Computed values

| Formula | Space group | System | experiment | Theory | Remark | Result |
|---|---|---|---|---|---|---|
| HfTiSe4 | Pc | (010) surface, 12.9 Å film | - | WC | - | VBM depth below vacuum 5.75 eV |
| ordered Ba0.5Sr0.5Hf0.5Ti0.5O3 | I-4 | - | - | DFT-PBE | - | highest Gamma-point phonon wavenumber of the calculated cell 780.4 cm⁻¹ |
| AuLa2Pt3Si4 | C2 | V_La^0 (next to 2 Au, 8 Pt and 8 Si), 30-atom cell, from the pure elements | - | DFT-PBEsol | - | E_f 4.85 eV |
| Li4AuCuSb2 | R3m | (11-20) surface, 11.3 Å film | - | DFT (LDA) | - | calculated smallest direct gap 0.289 eV |
| ordered Hf0.5Ti0.5O2 | C2/m | - | Hf0.5Ti0.5O2 (Pbcn): density 7.21 g/cm³ | DFT-PBE | - | a-axis lattice constant 10.99 Å; lattice constant b 3.958 Å; length of lattice vector c 7.723 Å; crystallographic density Dx 6.128 g/cm3; mean nearest-neighbour (NN) spacing 1.953 Å; conventional unit-cell parameter β 110.4 degrees |
| IrO4W | P-421m | (100) surface plane, 6.9 Å film | - | DFT (LDA) | - | work function φ 5.55 eV |
| ordered Ta0.5Nb0.5Co2 | F-43m | W_Nb, 1 in 4 | - | DFT-PBEsol | doubtful | net magnetic moment of the simulation cell (spin only) 2.573 μB; maximum spin magnetic moment on a single atom 0.179 μB |
| SSeW | - | 2D form | - | DFT-PBE | - | a-axis lattice constant 3.253 Å; vertical height h between the lowest and highest atoms 3.253 Å |
| HfPdSi | Pnma | Ta substituting for Hf, 12.5% Ta | - | DFT-PBE | - | a-axis lattice constant 6.571 Å; lattice constant b 3.878 Å; length of lattice vector c 7.586 Å; mean distance between the dopant and its 15 nearest neighbours 3.027 Å; relative change in volume per atom -0.918 % |
| MgZn2O3 | Imm2 | (010) surface, 19.6 Å film | - | DFT-PBE | - | VBM depth below vacuum 6.09 eV |
| As2CaCo2 | I4/mmm | (100) surface plane, 4.0 Å film | - | DFT-PBE | - | calculated energy gap 0.00 eV |
| Sr4ZrTi3O12 | Im-3m | - | - | DFT (LDA) | doubtful: it includes the strain energy of another functional's geometry | E_f -3.58 eV per atom |
| AlN3Sc2 | C2/m | - | - | DFT-PBEsol | - | E_f -1.75 eV per atom |
| Nb5W3C8 | I4/mmm | - | - | PET-OMat-S (machine-learned potential) | - | Hill-averaged shear modulus GH 157.0 GPa; Hill-averaged Young's modulus 403.9 GPa; highest Gamma-point phonon wavenumber of the calculated cell 656.6 cm⁻¹; Poisson's ratio from the Hill-averaged bulk and shear moduli 0.286; polycrystalline longitudinal sound velocity 7.085 km s⁻¹; vt (polycrystal) 3.878 km s⁻¹ |
| ordered Si1.5Ge0.5C | Imm2 | (100) surface plane, 9.7 Å film | - | DFT-r2SCAN | - | VBM depth below vacuum 5.47 eV |
| ordered Ta0.5Nb0.5N | P-6m2 | (11-20) surface plane, 7.4 Å film | - | DFT-PBEsol | doubtful | density of states at the Fermi level 0.370 states/eV per atom |